First-principles data

Q: What does PBEsol ΔSCF on r²SCAN+rVV10 geometries give for an S atom (bonded to C, and to Hf of the surface) of intact adsorbed COS on hydroxylated monoclinic HfO2 (-111) facet with 2.3 terminal OH and 2.3 μ-OH groups per nm² (surface coverage 0.76 nm⁻²) (remark: not checked against measurements; at best metastable, as a reacted form is lower)?
A: The chemical shift ΔE_b of the sulfur 2p3/2 binding energy relative to sulfur bonded to carbon in COS vapour is -3.43 eV.